Computed values

## Cu alloyed with Se (T = 800 K)
r²SCAN results
Gibbs free energy of grain boundary segregation: -0.774 eV
segregation energy at the most favorable site: -1.107 eV
change in crystal volume due to one solute atom: 7.649 Å3